{"compound": "patronite vanadium tetrasulfide", "method": "r2SCAN+rVV10", "mean phonon frequency (V) [cm-1]": 286, "mean phonon frequency (S) [cm-1]": 266}
{"compound": "V3CrMg2O8", "space_group": "R-3", "method": "r2SCAN+U", "mean phonon frequency (Mg) [cm-1]": 350, "mean phonon frequency (Cr) [cm-1]": 310, "mean phonon frequency (V) [cm-1]": 292, "mean phonon frequency (O) [cm-1]": 470}